Calculated properties

CaYS2 (P63/mmc), (11-20) surface, 3.9 Å film; DFT (PBEsol); calculated band gap 0.0 eV